Computed values

Formula; Space group; Theory; Remark; Result; lab value
HfOTe; #129; DFT-PBE; -; "ρ_calc 8.25 g cm⁻³; formation energy ΔEcp relative to the most competing phases 63 meV/atom; cohesive energy 6.06 eV per atom"; -
TiFeAs; Pnma; r2SCAN+rVV10; -; E_f -0.69 eV per atom; -
CsPaTe3; Pm-3m; r2SCAN+rVV10; -; atomic volume 41.3 A^3/atom; -
BaSrYRuO6; #216; DFT (r2SCAN); -; E_f -2.72 eV per atom; -
Ra2SrUO6; #148; DFT (r2SCAN); -; "ρ_calc 8.05 g cm⁻³; cohesive energy 6.01 eV per atom"; -
LaNi5Sn; #194; DFT (r2SCAN); -; atomic volume 14.8 A^3/atom; -
SmMnCoSiC; #36; DFT (r2SCAN); -; "ρ_calc 7.15 g cm⁻³; formation energy ΔEcp relative to the most competing phases 35 meV/atom; N(EF) 0.57 per eV per atom"; -
K2NiF4-type La2NiO4; -; r2SCAN+U fit to orders, Monte Carlo; -; Néel temperature TN from a fit to the energies of magnetic orderings 195 K; La2NiO4 (phase not stated): Néel temperature = 325 K
Rb2NaHoF6; #225; r2SCAN+rVV10; 4f moments left out; total magnetic moment per atom 0.00 μ_B/atom; -
SrCa2P2; #164; r2SCAN+rVV10; -; total magnetic moment per atom 0.00 μ_B/atom; -
CaMoF6; #225; r2SCAN+U; -; "ρ_calc 2.78 g cm⁻³; formation energy ΔEcp relative to the most competing phases -32 meV/atom"; -
CsPt2In; #122; DFT (r2SCAN); -; E_f 0.17 eV per atom; -
Li2MnIn; Fm-3m; DFT (r2SCAN); -; atomic volume 16.6 A^3/atom; -
NbCrNi2Sn2; #194; DFT (r2SCAN); -; "largest local moment 3.21 μB; spontaneous magnetization 0.39 T; abs((N_↑ − N_↓)/(N_↑ + N_↓)) at EF 34 %; ferromagnetic stabilization energy relative to the lowest competing magnetic order 23 meV per magnetic atom"; -
LiCl·6H2O; R-3; r2SCAN+D3; -; atomic volume 8.1 A^3/atom; -
FrRbHfF6; #156; DD-r2SCANH with spin-orbit coupling; -; DD-r²SCANH Eg(min. direct) − Eg(fundamental) 0.03 eV; -